According to RPBE//rev-vdW-DF2, *CH3C(CH3)C(CH3)CH3 → *CH3C(CH2)C(CH3)CH3 + *H over Ru(10-15) has an activation energy from the adsorbed reactant of 0.18 eV and an ETS − E(gas-phase reactant) of -0.18 eV. At the optB88-vdW//rev-vdW-DF2 level, CH3OH* → CH2OH* + H* on Mo(110) precovered with 6.2 Br/nm² (simulation cell of 1.12 nm² in the surface plane) (remark: the same calculation in rev-vdW-DF2 missed its lab check on clean surfaces' barriers) shows an activation energy from the adsorbed reactant of 1.12 eV, a reverse barrier referenced to the products adsorbed separately of 1.01 eV and a ΔETS relative to the clean surface (gas-phase reference for both) of 0.32 eV.